Calculated properties

Calculations on CsRbTi4C2P2 in I4mm with PBE0 (remark: doubtful: it includes the strain energy of another functional's geometry) yield a mixing enthalpy with respect to P4mm RbTi2CP and P4mm CsTi2CP of 3.473 meV/atom.